Calculated properties

According to HSE06 ΔSCF on r2SCAN geometries, a Ga atom (neighbours O at 1.80, 1.86 and 1.87 Å; H at 1.60 Å; nearest metal In at 2.95 Å; 1.6 Å from the defect) at interstitial H (charge -1; as H on metal; nearest metals Ga at 1.6 Å, Zn at 1.8 Å, Zn at 2.9 Å, Zn at 3.2 Å and Zn at 3.3 Å) in non-crystalline InGaZnO₄ (remark: not checked against measurements; a learned potential made the glass; the structure isn't a minimum in HSE06; usually not the lowest form at this charge; without the cell's charged background, about 0.2 eV higher per unit of positive charge) has a core-level Ga 2p binding-energy shift (relative to its element's mean in the defect-free film) of -0.03 eV.
At the LAK ΔSCF on r2SCAN geometries level, a Ga atom (with a share of the trapped electrons; neighbours O at 1.90, 1.91 and 1.92 Å; nearest metal Ga at 2.41 Å; 1.71 Å from the defect) at an O vacancy holding one H (charge -1; as H on metal; the missing O was bonded to 3 Ga; nearest metals Ga at 1.7 Å, Ga at 1.9 Å, Ga at 2.3 Å, Ga at 3.4 Å and Ga at 3.6 Å) in non-crystalline Ga₂O₃ (remark: not checked against measurements; a learned potential made the glass; metals trap two of the electrons, and in HSE06 such forms are almost never as stable as charge +1; without the cell's charged background, about 0.2 eV higher per unit of positive charge) shows a core-level Ga 2p binding-energy shift (relative to its element's mean in the defect-free film) of -0.53 eV.